{"formula": "the reaction PF2O* → PFO* + F* on Rh(111)", "xc": "optB88-vdW//rev-vdW-DF2", "remark": "the same calculation in rev-vdW-DF2 missed its lab check", "reaction barrier measured from the adsorbed reactant [eV]": 1.20}